DFT results

The initial uptake of (benzene)(1,3-cyclohexadiene)ruthenium after the inhibitor acetic acid (100 Pa; a full layer wherever it stays) on clean Ru(0001) vs. SiOCH modelled as methylated a-SiO<sub>2</sub> with 2.8 Si-CH<sub>3</sub>/nm² and 1.4 OH/nm² (precursor at 10 Pa) was studied in transition-state theory on optB88-vdW//r2SCAN+rVV10 (no better than guessing on published processes) (remark: r2SCAN+rVV10 missed its lab check on sticking probabilities; first steps on ideal surfaces, not a film's selectivity; one patch of a glass that a learned potential made; the limits are for a further step that takes 1 s or no time; the slab may have a lower form; this approach missed its lab check on selectivity; uptake on Ru(0001) is rough; uptake on SiOCH is rough), where its lower bound on the base-10 logarithm of the uptake rate on Ru(0001) relative to SiOCH at 150 °C equals -13.4, its lower bound on the base-10 logarithm of the uptake rate on Ru(0001) relative to SiOCH at 250 °C equals -10.0, its lower bound on the base-10 logarithm of the uptake rate on Ru(0001) relative to SiOCH at 350 °C equals -7.9, its upper limit of log10(R_Ru(0001)/R_SiOCH) for uptake at 150 °C equals -8.9, its upper limit of log10(R_Ru(0001)/R_SiOCH) for uptake at 250 °C equals -3.9 and its upper limit of log10(R_Ru(0001)/R_SiOCH) for uptake at 350 °C equals -0.6.

the aqueous cleavage of the Si-H bond of Si(OSiH3)3-H (a cluster model of silicon's native oxide) by water (helped by F⁻) (3 further explicit waters, etchant at 1 mol/L, associative path) was studied in ωB97M-V/C-PCM//B3LYP-D4 (remark: this method missed its lab check), where its overall free-energy barrier ΔG‡ (25 °C, largest climb from the reactants or any earlier minimum) equals 88.7 kJ/mol and its log10 k (Eyring, per bond, k in s⁻¹, 25 °C, 1 M etchant) equals -2.8.

An H atom (neighbours Ga at 1.61 Å (which has 3 O), Ga at 1.79 Å (4 O); nearest O at 2.48 and 2.49 Å) at an O vacancy holding one H (charge 0; as H on metal; the missing O was bonded to 2 Ga and 1 Zn; nearest metals In at 1.9 Å, Zn at 2.2 Å, Ga at 2.7 Å, In at 3.0 Å and Ga at 3.1 Å) in amorphous 1:1:2 indium-gallium-zinc oxide was studied in LAK on r2SCAN geometries (remark: a learned potential made the glass; it may ionize in a larger cell; this form is never the stable one in HSE06), where its s-projected atomic spin population (PAW sphere) equals 0.001 electrons.

Within r²SCAN, a Ga atom (bonded to 4 O at 1.76 to 1.87 Å) in a-GaZnO (Ga:Zn = 2:1) (defect-free, quenched sample 1) (remark: such values missed their lab check; a learned potential made the glass; the sign means little, as η is near 1) is found to have a ⁷¹Ga quadrupolar coupling constant C_Q of -19.5 MHz and a quadrupolar asymmetry of 0.91.

Within DD-RSH-CAM, Ta substituting for Hf in HfZrO<sub>4</sub> (Cmmm, #65) (remark: this method missed its lab check on levels) is found to have a PL band width W(300 K) for hole capture by the 0 state of 0.76 eV.

Within LAK ΔSCF on r2SCAN geometries, an O atom (bonded to 3 Hf at 2.08 to 2.12 Å; 3.1 Å from the defect's centre; 4.3 Å into the monoclinic HfO2(010) from the electrode's outer plane) at N on O's site (4.3 Å into the monoclinic HfO2(010) from the electrode's outer plane) in a stack of HfO<sub>2</sub> (monoclinic, (010) orientation) between TiN(001) electrode layers (remark: atoms' shifts narrowly missed their lab check; one small model of the interface; the stack has a lower, rebuilt form; includes a wider rearrangement of the stack) is found to have an O 1s core-level shift relative to the same atom in the defect-free structure of 0.60 eV.

HfO<sub>2</sub> (polar orthorhombic Pca2₁) doped with In on 12.5% of the cation sublattice and charge-balanced by vacancies on 3.12% of O sites (stress-free, one quasi-random Hf28In4O62 cell, single domain, axis 1 the long one and 3 along the polarization as counted from fluorite) was studied in PBEsol (remark: not checked against measurements), where its elastic tensor component C<sub>44</sub> equals 77 GPa, its elastic tensor component C<sub>55</sub> equals 71 GPa and its elastic tensor component C<sub>66</sub> equals 105 GPa.

Within optB88-vdW//rev-vdW-DF2, flake-C10 adsorbed on Ir(211) (flake-C10: two fused rings of six bare carbon atoms) (remark: the same calculation in rev-vdW-DF2 missed its lab check) is found to have a formation energy ΔE<sub>f</sub> with respect to gaseous CH<sub>4</sub> and H<sub>2</sub> of 16.06 eV.